Simulation summary

With PET-OMAD-S (machine-learned potential), we obtain for Cu2InAlSe4 (space group I-4, no. 82) an elastic constant C44 of 32.73 GPa, a Poisson's ratio (Hill average) of 0.343, a longitudinal speed of sound in a polycrystal of 4.209 km/s, a transverse speed of sound in a polycrystal of 2.060 km/s and an elastic Debye temperature of 243.4 K. Calculations on Mn3Pd (space group Pm-3m, no. 221) with PBEsol yield a net magnetic moment of 0.4 μB/atom. With r2SCAN, we obtain for Mg3HgSe4 (space group R-3m) a mean electron effective mass of 0.28 m_e. Calculations on Sr2H2BrI (space group P4mm, no. 99) with HSEsol (remark: doubtful) yield a mean electron effective mass of 0.45 m_e. With PBEsol, we obtain for TaV2C2 (space group R-3m, no. 166) a density of states within about 0.2 eV of the Fermi level of 0.517 states/eV per atom, a shear modulus (Hill average) of 141.4 GPa, a Young's modulus (Hill average) of 357.9 GPa, an elastic constant C11 of 496.5 GPa, an elastic constant C12 of 113.2 GPa and an elastic constant C13 of 155.5 GPa. Calculations on MgHfIrGa (space group F-43m, no. 216) with PBEsol yield a volume of 16 Å³/atom. Calculations on BaTiO3 (space group R-3, no. 148) with r2SCAN yield a static dielectric constant of 17. Experiment gives BaTiO3 (P4mm) a static permittivity of 1200 (at 1 MHz). Calculations on KTe (space group P63/mmc, no. 194) with PBEsol (remark: without LO-TO splitting) yield a highest zone-center phonon frequency of 171 cm-1. Calculations on CsRbK2Au2P2 (space group Pm, no. 6) with PBEsol+D3(BJ) yield a hole mass (harmonic mean over directions) of 1.756 m_e and an energy of mixing from RbKAuP and CsKAuP in the P21/m structure of 3.643 meV/atom. Calculations on SAt (space group P-1) (on the lattice of SeAt) with PET-MAD-S 1.6+D3(BJ) (machine-learned potential) (remark: doubtful: it relaxed to a cell whose proportions differ from the given one's by over 8%) yield a lowest optical phonon at the zone centre (negative if imaginary) of 40.76 cm⁻¹. Calculations on CsTlSe (space group P4/nmm) with PET-OMAD-S (machine-learned potential) (remark: without LO-TO splitting) yield a highest zone-center phonon frequency of 110 cm-1. Calculations on CaCuAl (space group P-6m2) with PBEsol (remark: without LO-TO splitting) yield a highest zone-center phonon frequency of 281 cm-1. Calculations on Hf2V3Co (space group R-3m) (-2% uniaxial strain along [11-20]) with HSE06 (remark: without LO-TO splitting) yield a highest zone-center phonon frequency of 333 cm-1. With r²SCAN+D3(BJ), we obtain for Be2PdO4 (space group Cmmm, no. 65) (remark: without LO-TO splitting) a highest zone-center phonon frequency of 751 cm-1. With LDA, we obtain for AgHS (space group Aem2, no. 39) (remark: doubtful: it relaxed to a cell whose proportions differ from the given one's by over 8%) a lowest optical phonon at the zone centre (negative if imaginary) of 53.67 cm⁻¹. Calculations on Ag3AuTeSe (space group R3, no. 146) (-0.8% (0001) biaxial strain) with HSE06 yield a volume of 24 Å³/atom. Calculations on Sr2AuAs (space group Fm-3m, no. 225) (at the lattice parameters of Ca2AuAs) with optB88-vdW yield a lowest optical phonon at the zone centre (negative if imaginary) of 93.45 cm⁻¹. With LDA, we obtain for Ta3Ti3N4 (space group P4mm, no. 99) a density of states within about 0.2 eV of the Fermi level of 0.493 states/eV per atom. With LAK, we obtain for InGa2NAs2 (space group Imm2, no. 44) a density of states within about 0.2 eV of the Fermi level of 0.037 states/eV per atom. Calculations on MgSn2S2Se (space group Immm, no. 71) (at the lattice parameters of MgPb2S2Se) with HSE06 yield a computed band gap of 0.6 eV. Calculations on Sc6PtAuIn4 (space group I4/mmm, no. 139) with LDA (remark: doubtful: it includes the strain energy of another functional's geometry) yield a formation energy of -0.7 eV/atom. With HSE06, we obtain for YScGa2 (space group Amm2, no. 38) a bulk modulus of 75 GPa. Calculations on Cu2Au2SnPbO4 (space group C2) with HISS+SOC yield a volume of 16 Å³/atom. Calculations on Ti2VPt (space group P4/mmm) with MACE-MPA-0 (machine-learned potential) yield a lowest optical phonon at the zone centre (negative if imaginary) of 122.3 cm⁻¹. Calculations on In3Al2P2As3 (space group R3m, no. 160) (+0.5% (0001) biaxial strain) with HSE06 (remark: without LO-TO splitting) yield a highest zone-center phonon frequency of 437 cm-1. With r2SCAN, we obtain for MgZnO2 (space group I41/amd, no. 141) (remark: doubtful: two programs disagree under PBEsol) a lattice thermal conductivity along the c axis at 300 K of 14.86 W/(m K). Calculations on PbSnS2 (space group R-3m, no. 166) with r²SCAN+rVV10+SOC yield a computed smallest direct gap of 0.229 eV. With HSE06, we obtain for MgNbOsGa (space group F-43m, no. 216) a volume of 15 Å³/atom. Calculations on Gd2O3 (space group C2/m, no. 12) (at the lattice parameters of In2O3) with PBEsol yield a lowest optical phonon at the zone centre (negative if imaginary) of 51.02 cm⁻¹. With HSE06+D3(BJ), we obtain for SrCdAsI (space group R-3m, no. 166) an elastic constant C13 of 15.33 GPa, an elastic constant C33 of 41.68 GPa, an elastic constant C44 of 12.36 GPa and a Poisson's ratio (Hill average) of 0.263. With HSE06, we obtain for Au2AlBSe4 (space group I-4) a computed smallest direct gap of 1.298 eV. Calculations on BaCuAs (space group P-6m2, no. 187) with r²SCAN-L yield a volume of 25 Å³/atom.